Q: What does HSE06 hybrid DFT give for the oxygen–carbon complex (ON–CN) in hexagonal BN (at the measured lattice, charge +1, spin 1/2, about Cs symmetry, nucleus: B with 1 N at 1.40 Å, 1 C at 1.49 Å and 1 O at 1.49 Å, 1.49 Å from the atom with the most spin) (remark: in a test radical the isotropic part was over 25% off the all-electron value)?
A: The smallest-magnitude ¹¹B A-tensor principal component is -15.8 MHz, the intermediate-magnitude principal value of the ¹¹B hyperfine tensor is -20.8 MHz, the largest-magnitude principal value of the ¹¹B hyperfine tensor is -27.3 MHz and the core-polarization correction to the ¹¹B Fermi-contact hyperfine coupling is -3.18 MHz.